Computed values

- TaTi2W4Cr (C2/m): PBEsol average DOS within approximately ±0.4 eV of the Fermi level 1.076 states/eV per atom
- K2VFCl4 (P4/mmm, tetragonal), neutral F vacancy defect (Va_{F}), periodic cell with 32 atoms: PBEsol average DOS within approximately ±0.4 eV of the Fermi level 0.367 states/eV per atom, degree of spin polarisation around EF 100 %, net spin magnetic moment per cell 9 μ_B, maximum local spin moment 1.709 μ_B
- CrMnAl2 (P4mm, tetragonal), (110) face, 8.2 Å thick: PET-OMat-S (machine-learned potential) surface formation energy 1.79 J/m²
- Sr2CaInN (P4/mmm, tetragonal): TM average DOS within approximately ±0.4 eV of the Fermi level 0.855 states/eV per atom
- OsSi (Pm-3m, cubic), neutral Si vacancy defect (VSi), periodic cell with 32 atoms: vdW-DF-cx average DOS within approximately ±0.4 eV of the Fermi level 0.365 states/eV per atom
- Ca6As3O2 (Fmmm): PBEsol average DOS within approximately ±0.4 eV of the Fermi level 0.503 states/eV per atom
- Sr4Ca4SiGe3 (I4mm, tetragonal): HSE06 theoretical energy gap 0.87 eV
- KIrS2, (11-20)-oriented slab, ≈11-Å-thick layer, indices in the ordered crystal's lattice basis: LDA E_vac − E_VBM 3.64 eV
- KTlCdSnTe4 (I222, orthorhombic), (001) face, 12.7 Å thick: optB88-vdW E_vac − E_VBM 5.54 eV
- HfNbC (Cm): PBEsol theoretical energy gap 0.00 eV
- Tl2MnBr4Cl2 (I4/mmm, tetragonal): LDA harmonic average of the effective mass of holes over crystal directions 0.421 mₑ, maximum local spin moment 2.696 μ_B, E_MCA (positive: easy axis, negative: easy plane) 0.110 meV/atom, K_MCA (> 0 for an easy axis) 0.709 MJ/m³, μ_orb of the most magnetic element 0.069 μ_B
- Ta8Ag (I4/mmm, tetragonal), (110) face, 13.6 Å thick: r2SCAN nearest-neighbor distance averaged over all atoms 2.813 angstrom, separation of the film's two opposite outermost atomic planes 11.29 angstrom, separation of the closest pair of atoms 2.786 angstrom
- MnAuCu6 (P-6m2, hexagonal): r2SCAN+rVV10 (remark: not the ground state) average DOS within approximately ±0.4 eV of the Fermi level 0.352 states/eV per atom, degree of spin polarisation around EF -10.32 %, maximum local spin moment 4.128 μ_B
- MgAgZn2 (I4/mmm, tetragonal), Au atom occupying a Zn lattice site (AuZn), sublattice concentration 1/16: r2SCAN (remark: doubtful: the k-mesh, or the interpolation on it, may be too coarse) unit-cell edge length a 3.997 angstrom, length of lattice vector c 8.059 angstrom
- CuBiO2 (P-1, triclinic), Ni atom occupying a Cu lattice site (NiCu) (site 2 of 2), sublattice concentration 1/6: DD-r2SCANH theoretical largest gap near EF 1.750 eV, theoretical HOMO-LUMO energy gap ΔEHL 1.750 eV, net spin magnetic moment per cell 1 μ_B, maximum local spin moment 0.990 μ_B
- MgCdTi2N4 (Pc, monoclinic): optB88-vdW (remark: doubtful: it includes the strain energy of another functional's geometry) enthalpy of mixing ΔH_mix from the Pna21 end members CdTiN2 and MgTiN2 14.71 meV/atom